[LAK on r²SCAN geometries] low-density a-InGaZnO4 model with ρ = 5.53 g·cm⁻³, Zn atom (neighbours O at 1.84, 1.90 and 2.02 Å; nearest metal Zn at 2.88 Å; 2.37 Å from the defect) at an O vacancy (charge +2; the missing O was bonded to 1 In, 1 Ga and 1 Zn; nearest metals Zn at 2.4 Å, In at 2.5 Å, Ga at 2.7 Å, Zn at 3.0 Å and In at 3.2 Å) (remark: such values missed their lab check; a learned potential made the glass; the sign means little, as η is near 1): C_Q (e²qQ/h) of ⁶⁷Zn = 43.9 MHz, asymmetry ηQ of the quadrupole coupling tensor = 0.89